Simulation summary

- FeB-type TiSi, Ag on the Si site, on 1 of 16 sublattice sites: HSE06 density of states N(E) averaged over approximately EF ± 0.4 eV 0.367 states/eV per atom
- ScHCl (R-3m), Bi substituting for Sc, 1 in 8: HSE12s density of states N(E) averaged over approximately EF ± 0.4 eV 0.081 states/eV per atom
- tetragonal In5TiZr4 (P4/mmm), neutral vacant Ti site, cell size N_atoms = 40: PBEsol density of states N(E) averaged over approximately EF ± 0.4 eV 0.681 states/eV per atom
- trigonal MnTe2 (P-3m1), Fe on the Mn site, on 1 of 9 sublattice sites: SCAN+rVV10 density of states N(E) averaged over approximately EF ± 0.4 eV 0.425 states/eV per atom, spin polarisation of the electronic states near the Fermi level 39.50 %, total spin moment ms of the cell 25.57 μB, maximum spin magnetic moment on a single atom 3.751 μB
- orthorhombic Co3IrSi2 (Pmc21), neutral Si-on-Co antisite (next to 4 Co, 4 Ir and 5 Si), cell size N_atoms = 24: SOGGA density of states N(E) averaged over approximately EF ± 0.4 eV 0.728 states/eV per atom, spin polarisation of the electronic states near the Fermi level -21.40 %, total spin moment ms of the cell 4.832 μB, maximum spin magnetic moment on a single atom 1.101 μB
- SnPd15Te16 (P-3m1): r2SCAN+SOC density of states N(E) averaged over approximately EF ± 0.4 eV 0.522 states/eV per atom
- monoclinic V2Ti6CN3 (Cm), P on the N site (site 2 of 3), 16.7% P doping: PBEsol density of states N(E) averaged over approximately EF ± 0.4 eV 0.663 states/eV per atom
- cubic IrMgLi2 (P-43m), Ca on the Mg site (next to 4 Ir, 4 Li and 6 Mg), on 1 of 8 sublattice sites: r2SCAN density of states N(E) averaged over approximately EF ± 0.4 eV 0.317 states/eV per atom
- hexagonal Ni2Rh3Hf3B (P-62m), neutral Ni-on-Hf antisite, cell size N_atoms = 27: HSE06 density of states N(E) averaged over approximately EF ± 0.4 eV 0.302 states/eV per atom
- monoclinic Zn2La2SiGe (C2/m): r2SCAN+SOC density of states N(E) averaged over approximately EF ± 0.4 eV 0.554 states/eV per atom
- orthorhombic Mn6B2Si (Immm): HSE06 density of states N(E) averaged over approximately EF ± 0.4 eV 0.575 states/eV per atom
- La2Rh4GaAs3 (C222), Pt substituting for Rh (site 2 of 3), 1 in 12: TM density of states N(E) averaged over approximately EF ± 0.4 eV 0.663 states/eV per atom